First-principles data

- h-BN (P6₃/mmc), substitutional magnesium on the boron site (Mg_{B}), at the measured lattice, charge +1, spin 1, about C3v symmetry, nucleus: B with 3 N at 1.44 to 1.45 Å, 3.43 Å from the atom with the most spin, mean of 3 alike: HSE06 quadrupole coupling eQVzz/h of ¹¹B 3.72 MHz, field-gradient asymmetry η 0.01, net spin on the atom (in its Voronoi cell) 0.000 electrons